First-principles data

| crystal | space group | case | functional | remark | result |
|---|---|---|---|---|---|
| freestanding monolayer 2H-MoS2 under 4% biaxial tension with one Mo vacancy | - | - | r2SCAN+rVV10 | such values missed their lab check | (0/1-) defect level above the top of the valence band 0.55 eV; (0/1-) defect level below the bottom of the conduction band 0.33 eV; ε(0/-1) vs. vacuum -5.35 eV; (1-/2-) defect level above the top of the valence band 1.46 eV; (1-/2-) defect level below the bottom of the conduction band -0.58 eV; ε(-1/-2) vs. vacuum -4.45 eV |
| beta-ZrF4 (100) | - | reaction ZrBr* + F* + SiBr4(g) → ZrBr2* + SiFBr3(g) at a top Zr atom (originally bonded to 6 F), 1.54 nm² cell | r2SCAN+rVV10 | not checked against measurements; a state may be metastable | ΔE_uptake of the ligand -0.20 eV |
| free pair of neutral hydrogen and germanium atoms | - | lowest electronic state found, head-on collision, by centre-of-mass energy | scalar-relativistic ωB97M-V | not checked against measurements | minimum internuclear distance at a collision energy of 1000 eV 0.1648 Å; minimum internuclear distance at a collision energy of 3000 eV 0.0843 Å |
| NbC | Fm-3m | vacancy-mediated migration of aluminum, on Nb's site, paired with a vacancy of Nb | RPBE on r2SCAN geometries | the same calculation in r2SCAN missed its lab check; the ideal crystal is unstable in this method | activation energy for diffusion with a frozen-in vacancy concentration 4.48 eV |